Computed values

Compound  Space group  Case  Theory  Remark  Result
aqueous hydrolysis of the silicon–nitrogen bond by H2O in silicon nitride modeled as the Si(NHSiH3)2(NH2)-NH2 cluster  -  3 further explicit waters, in pure water, associative path  B3LYP-D4/C-PCM  this method missed its lab check; ωB97M-V's Si-N barriers are far below those from measured etch rates  Gibbs energy change at 25 °C on going from the structure at the foot of the ωB97M-V barrier to the one at its top 77.3 kJ/mol
La-doped layered hexagonal Al0.75Sc0.25N (12.5% of cation sites, layers held flat)  -  stress-free, one quasi-random Al30Sc12La6N48 cell  PBEsol  not checked against measurements  a-axis lattice parameter 3.557 angstrom; cell length c 4.344 angstrom
substitutional As at a site 0.7 Å below the Mo(111) surface  -  -  RPBE on rescaled rev-vdW-DF2 geometries  the same calculation in rev-vdW-DF2 missed its lab check on pure metals  formation energy of substitutional As at the Mo site relative to AsH3(g) − 3/2 H2(g) and Mo(s) -1.34 eV; segregation energy ΔE_seg referenced to a like site 5.2 Å beneath the surface (negative values favour this site) -1.73 eV
zinc-blende ZnSe  -  Ga_Zn defect  r2SCAN  -  Q_Bader(Ga), q = +1 1.12 e
gas-phase reaction SiCl3(CH2CH2CH3) + SiH3NHSiH3 → SiCl2(N(SiH3)2)(CH2CH2CH3) + HCl  -  second reactant: a molecular model of an imide bridge; surface modeled: silicon nitride  ωB97X-D3(BJ)  -  length of the first reactant's silicon–chlorine bond undergoing reaction 2.04 angstrom; Si–Cl Mayer bond order in the first reactant (reacting bond) 1.20; q_Hirshfeld(Si) in the first reactant 0.36 e; separation between the H and N atoms of the second reactant's reacting bond 1.01 angstrom; Mayer bond order (MBO) of the reactive H–N bond in the second reactant 0.91
amorphous HfO2 surface bearing 6.7 OH groups per nm²  -  reaction HfCl4 → HfCl3* + Cl* at a full inhibitor layer of ethanethiol (bound by EtSH + OH* → C2H5S* + H2O; 3.3 per nm²), 1.19 nm² cell  r²SCAN+rVV10  one patch of a glass that a learned potential made  d(Hf–O) of the reacting pair at the TS 2.14 angstrom; shorter reacting Cl–Hf bond distance at the saddle point 2.53 angstrom; longer of the two reacting Cl-Hf distances at the TS 3.07 angstrom
amorphous SiO2 with 4.1 OH per nm²  -  C atom (in C11H24N3Zr; bonded to 3 H and N; C-N 1.44 Å; one of 2 alike) of reacted ZrCp(NMe2)3 (turned into C11H24N3Zr (with H from the slab, on O)), coverage 0.69 per nm²  PBEsol ΔSCF on r²SCAN+rVV10 geometries  its lab check passed, but had no case like this; one small patch, and a learned potential made the glass; the surface is metastable, as it has a lower form; other products may be lower  binding energy E_b of the carbon 1s level with respect to the vacuum level of the surface without adsorbates (calibrated to one measured line) 290.37 eV
low-density a-InGaZnO4 (ρ = 5.53 g/cm³)  -  In atom (bonded to 5 O at 2.07 to 2.39 Å), defect-free, quenched sample 5  r2SCAN  such values missed their lab check, which had only other elements; a learned potential made the glass; the sign means little, as η is near 1  ¹¹⁵In C_Q 190 MHz; asymmetry η_Q of the quadrupole coupling tensor 0.96
a-InZnO (In:Zn = 1:2)  -  O atom (bonded to 2 In and 2 Zn; 2.79 Å from the defect) at interstitial H (charge +1; as a hydroxyl; nearest metals Zn at 2.3 Å, In at 2.6 Å, In at 2.8 Å, In at 2.9 Å and Zn at 3.2 Å)  HSE06 on r²SCAN geometries  such values missed their lab check; a learned potential made the glass  C_Q (e²qQ/h) of ¹⁷O 2.64 MHz
gas-phase reaction e + WOCl4(OH2) → WOCl3(OH2) + Cl⁺ + 2e  -  -  ωB97M-V//ωB97X-D3(BJ)  not checked against measurements  thermodynamic energy threshold E_thr at 0 K 15.43 eV
adsorbed AlFI3 on Al/Ir-terminated IrAl(110)  -  -  rev-vdW-DF2  a bond is so stretched that an adsorbate may be little more than its pieces; some starts fell apart, so it may be short-lived  shortest Al-Ir distance (adsorbate Al, surface Ir) 2.52 angstrom; d_min(Al_ads-Al_surf) 2.78 angstrom; shortest F-Al distance (adsorbate F, surface Al) 1.97 angstrom; shortest I-Ir distance (adsorbate I, surface Ir) 2.75 angstrom; shortest I-Al distance (adsorbate I, surface Al) 2.92 angstrom; internal Al-F bond length of the adsorbate 1.80 angstrom
wurtzite CoO(0001) with 5.7 bridging OH per nm² (a model of cobalt's native oxide)  -  tricarbonyl(trimethylenemethane)ruthenium adsorbed on a full inhibitor layer of acetylacetone (enol) (bound by Hacac + OH* → C5H7O2* + H2O; 2.8 per nm²), less one molecule per cell,, 1.40 nm² cell  transition-state theory on r²SCAN+rVV10  not checked against measurements; with estimated vibrations  activation energy of non-dissociative desorption at 250 °C (Arrhenius) 0.59 eV; log10 of the pre-exponential factor for molecular desorption in s⁻¹ at 250 °C 17.6; log10(k_des/s⁻¹) for molecular desorption at 150 °C 10.5; log10(k_des/s⁻¹) for molecular desorption at 250 °C 11.9; log10(k_des/s⁻¹) for molecular desorption at 350 °C 12.8
TiSi2  Cmcm  randomly placed Ti vacancies, 12.1 per 100 lattice sites, or 36% of the Ti sites  LDA on PBEsol geometries  a cell changed shape, which a film might not allow  density of states at the Fermi level 0.40 states/(eV atom)
bare TiN(100)  -  TiCl4 adsorbed on a full inhibitor layer of aniline (bound by aniline → C6H6N* + ½ H2; 4.5 per nm²), less one molecule per cell,, 1.78 nm² cell, gas at 10 Pa  transition-state theory on rev-vdW-DF2//r²SCAN+rVV10  not checked against measurements; with estimated vibrations  log10 of the equilibrium fractional coverage by the intact molecule at 250 °C, ignoring reactions 0.0
gas-phase dissociative ionization e⁻ + AlMe(OMe) → AlMe + OCH3⁺ (rearranged) + 2 e⁻  -  -  ωB97M-V//ωB97X-D3(BJ)  not checked against measurements  thermodynamic energy threshold E_thr at 0 K 10.36 eV
sinoite (disilicon dinitride oxide)  -  (H_i–Al_Si) defect complex, charge +1, spin 1/2, about C1 symmetry, nucleus: Si with 1 O at 1.60 Å and 3 N at 1.70 to 1.77 Å, 1.77 Å from the atom with the most spin  PBEsol on HSE06 geometries  -  atomic spin population (Voronoi partitioning) -0.004 electrons
bare NiAl(110) surface  -  reaction MoO2Cl2 → MoO2Cl* + Cl*, 0.92 nm² cell  optB88-vdW//r²SCAN+rVV10  r2SCAN+rVV10 missed its lab check on barriers; a higher saddle may lie on the way; a structure isn't fully relaxed  activation barrier from the adsorbed state 0.21 eV
Si(100)-(2×1):H,OH (one of each per dimer, OH at the same end of every dimer in a row)  -  band of the bend of OH bonded to Si (mixed with the motion of the slab's own bonds; 4 modes per cell), 1.2 nm² cell  PBEsol  -  intensity-weighted mean harmonic frequency 890 1/cm
gaseous GaMe2Ph  -  name: dimethyl(phenyl)gallium  binary-encounter-Bethe (BEB) theory on Hartree-Fock orbitals with an ωB97M-V threshold  not checked against measurements  maximum of the total ionization cross section σ_ion(E) for electron collisions 21.4 Å²; electron energy at the peak of the ionisation cross section 74 eV
CH3CH(CH3)OH adsorbed on Ir(111) with an F precoverage of 11.6 nm⁻²  -  1.03 nm² cell  RPBE//rev-vdW-DF2  the same calculation in rev-vdW-DF2 missed its lab check on clean surfaces  adsorption energy ΔE_ads (exothermic negative) -0.83 eV; ΔE_ads relative to the clean surface (positive = weaker adsorption) -0.87 eV
wurtzite-phase Al0.67Sc0.33N (0001) layer between two grounded V-terminated VN (111) contacts  -  8 cation planes thick, ordered alloy with zigzag chains of the rarer cation, rock-salt VN strained to fit the film, abrupt single-domain model, planes counted from the interface that the polarization points away from  r²SCAN+rVV10  not checked against measurements; an electrode reconstructed  DOS at the Fermi level in cation layer 7 0.0093 per eV per cation; DOS at the Fermi level in cation layer 8 0.038 per eV per cation
MgCl2(10-14) surface  -  ligand transfer Cl* + H(Me2amd) → Me2amd* + HCl (Me2amd = N,N'-dimethylacetamidinate), which hands Me2amd to a top Mg atom (originally bonded to 5 Cl), 1.56 nm² cell  rev-vdW-DF2//r²SCAN+rVV10  not checked against measurements  reactant adsorption energy before reaction (negative means binding) -1.35 eV; energy of the adsorbed product state with respect to the separated reactants 0.44 eV; reaction energy ΔE = E(separated products) − E(separated reactants), lowest-energy surface structure found 0.37 eV
gallium oxide  C2/m  β-gallia-type structure, axes b < c < a, β = 104°, in biaxial tension in (001), equal strains in the plane, free along its normal  HSE06 on r²SCAN geometries  past the first instability in r2SCAN; on a coarse k-mesh that may miss the band edges  E_g at σ_max(r2SCAN) 2.26 eV
splitting of Si(OSiH3)2F-OSiH3 (SiO2 model cluster) at the Si–O bond by H2O2 (its O–O bond remaining unbroken) under aqueous conditions  -  3 further explicit waters, etchant at 1 mol/L, associative path  LC-ωPBE-D3(BJ)/SMD//B3LYP-D4  this method missed its lab check; in ωB97M-V/SMD it lies below a neighboring minimum, so is no barrier from that side  activation free energy ΔG‡ from the isolated reactants to TS1 at 25 °C (H transfer with formation of the Si-O bond) 54.6 kJ/mol